DFT results

With HSE06 ΔSCF on r2SCAN+rVV10 geometries, we obtain for a C atom (in C6H4N3; bonded to N and 2 C; one of 2 alike) of reacted benzotriazole (split into C6H4N3 (on Hf) and H (on O)) on bare (1̄11) surface of monoclinic HfO₂ (surface coverage 0.76 nm⁻²) (remark: not checked against measurements; other products may be lower) a core-level C 1s binding-energy shift (relative to C bonded to N and 2 C in gaseous benzotriazole, a mean over 2 such atoms) of -1.24 eV.